Within DFT (r2SCAN), HgMg2Se5Zn2 (100) in I-4m2, #119 (thickness t = 8.3 Å) is found to have a surface energy of 0.40 J/m2. Au2BiIn in P-6m2, #187 was studied in DFT (r2SCAN), where its density equals 12.38 g/cm³, its mean distance to the nearest neighbour equals 2.833 Å, its mean distance from Bi to its 6 nearest neighbours equals 2.944 Å and its mean distance from In to its 6 nearest neighbours equals 2.913 Å. Within PBEsol+SOC, Al2N6NbW3 in R3, #146 (remark: doubtful: it includes the strain energy of another functional's geometry) is found to have a formation energy of -0.66 eV/atom. V(Zn)^0 in gunningite (H2O5SZn) (periodic cell with 36 atoms) was studied in N12-SX, where its calculated widest gap near the Fermi level equals 5.993 eV, its calculated gap between filled and empty levels equals 0.000 eV, its net spin moment of the cell equals 2 μB and its largest spin moment on one atom equals 0.335 μB. Within r2SCAN+SOC, LuO3Y in R-3, #148 is found to have a volume of 14.1 Å³/atom. Se(Po) (next to 2 La and 4 Y) in LaPo4Y3 in Pm-3m, #221 (1 out of 16) was studied in AM05, where its density of states within about 0.4 eV of the Fermi level equals 0.678 states/eV per atom. Within hybrid DFT (HSE06), Mo5V3 in P4/mmm, #123 is found to have a bulk modulus of 262 GPa. Nb8W (110) in I4/mmm, #139 (thickness t = 6.9 Å) was studied in PET-OMAD-S (machine-learned potential), where its surface energy equals 2.16 J/m2. Within MACE-MPA-0 (machine-learned potential), As2AuHf6 in P-62m, #189 is found to have a volume of 19.7 Å³/atom. Within hybrid DFT (HSE06), Ga(Zn) in Al2BaMgZn2 in P-3m1, #164 (1 out of 8) is found to have a density of states within about 0.4 eV of the Fermi level of 0.403 states/eV per atom. Nb(Zn) in wurtzite zinc telluride in P63mc, #186 (1 out of 18) was studied in DFT (r2SCAN), where its lattice constant a equals 4.340 Å, its lattice constant c equals 7.096 Å, its mean distance from the doped site to its 4 nearest neighbours equals 2.775 Å and its change in volume per atom equals 1.189 %. The (11-20) surface of MgCdHg3S5 in R3m (6.2 Å film) was studied in hybrid DFT (HSE06), where its calculated smallest direct gap equals 2.243 eV. Ga3InPSb3 (010) in P1, #1 (thickness t = 10.7 Å) was studied in hybrid DFT (HSE06), where its ionization potential equals 5.01 eV. W4Sn2TeS7Se4 in P1 (close pair) was studied in SOGGA11 (remark: doubtful: it includes the strain energy of another functional's geometry), where its interaction energy of the pair (negative for attraction) equals -0.141 eV. Within MS-PBEl, V(Nb)^0 in Hf5N6Nb in P-6m2, #187 (48-atom host supercell, chemical potentials taken from the elemental phases) (remark: doubtful: it includes the strain energy of another functional's geometry) is found to have a formation energy of 2.77 eV. Within r2SCAN+rVV10, Sr4Mg4GaSiSn2 in Pm is found to have a volume of 28.2 Å³/atom. Within DFT (LDA), a two-dimensional structure of BrPoSb in P3m1, #156 (1L) (remark: doubtful) is found to have an ionization potential of 6.61 eV. Within DFT (r2SCAN), V(Ni)^0 (site 2 of 2) in IrMgNi2O6 in R3, #146 (periodic cell with 40 atoms) (remark: doubtful) is found to have a net spin moment of the cell of 5.998 μB and a largest spin moment on one atom of 1.245 μB. Within DFT (r2SCAN), AgGaSc in P-6m2, #187 is found to have a formation energy of -0.48 eV/atom. Within hybrid DFT (HSE06), NbTe4Zr in P-3m1, #164 is found to have a density of states within about 0.4 eV of the Fermi level of 0.403 states/eV per atom. Within DFT-PBEsol, V(N)^0 (next to 3 Hf and 3 Sc) in HfN4Sc4 in R-3m, #166 (36-atom host supercell, chemical potentials taken from the elemental phases) is found to have a formation energy of 4.10 eV. C2TiV2 (11-20) in R-3m, #166 (thickness t = 5.9 Å) was studied in hybrid DFT (HSE06), where its calculated band gap equals 0.00 eV. Te(Po) in CoK5O2Po in P4/mmm, #123 (1 out of 4) was studied in DFT (r2SCAN), where its net spin moment of the cell equals 8 μB and its largest spin moment on one atom equals 1.752 μB. Co5Rh4 in I4/mmm, #139 was studied in DFT-PBEsol, where its transverse speed of sound in a polycrystal equals 3.343 km/s and its elastic Debye temperature equals 485.8 K. Within hybrid DFT (HSE06), TaZn3 (10-11) in P63/mmc, #194 (thickness t = 9.4 Å) is found to have a calculated band gap of 0.00 eV. V(In)^0 (site 2 of 4) in AlInPSb in P1, #1 (periodic cell with 32 atoms) was studied in DFT (r2SCAN), where its mean outward shift of the defect site's first shell of neighbours equals -0.057 Å and its largest shift of a host atom equals 0.415 Å. Within r2SCAN+rVV10, AlPd2Sr2 (100) in Fdd2, #43 (thickness t = 7.7 Å) is found to have a density of states within about 0.2 eV of the Fermi level of 0.683 states/eV per atom. Within optB88-vdW, As substituting for Sn in Sn2Ge3Si3 in Amm2 (1 in 8) is found to have a calculated gap between filled and empty levels of 0.000 eV. Within hybrid DFT (HSE06), FeNb2Te6 in C2/m, #12 is found to have a magnetic moment of 0.28 μB/atom. Within mBEEF, CaRhSb2 in R3m is found to have a density of states within about 0.2 eV of the Fermi level of 0.376 states/eV per atom and a mean Fermi velocity of 5.432 10⁵ m/s. AlGa6In5Zn4 in C2/m, #12 was studied in MACE-MPA-0 (machine-learned potential), where its volume equals 20.5 Å³/atom. A sheet of TaCoTe5 in Cmcm (2 layers) was studied in hybrid DFT (HSE06), where its calculated band gap equals 0.00 eV.